Simulation summary

According to r2SCAN+rVV10, the reaction Si-O-H* + LaCp3 → Si-O-La(C5H5)2* + CpH (next cycle's ligand exchange; following O-H* + SiCl4 → O-SiCl3* + HCl and then O-SiCl3* + H2O → O-SiCl2(OH)* + HCl and then O-SiCl2(OH)* + H2O → O-SiCl(OH)2* + HCl and then O-SiCl(OH)2* + H2O → O-Si(OH)3* + HCl; the grafted Si is bonded to one O of the surface) on (101)-oriented alpha-cristobalite SiO₂ with a silanol number of 4.9 OH/nm2 (all single silanols) (simulation box cross-sectional area: 1.63 nm2) (remark: this method missed its lab check on barriers; the path ends above the lowest product, and the step's own rise may be far lower) has a largest energy rise from any state to any later state along the reaction coordinate, including product desorption of 1.09 eV. At the DFT-HSE06 level, the complex formed by substitutional Sc on the Hf site and substitutional Nb on the Hf site in monoclinic hafnium oxide (P2₁/c, monoclinic) (charge +1, spin 1/2, about C1 symmetry, nucleus: O with 3 Hf at 2.03 to 2.16 Å, 2.83 Å from the atom with the most spin) shows a site-projected net spin of p character (PAW sphere) of 0.035 electrons.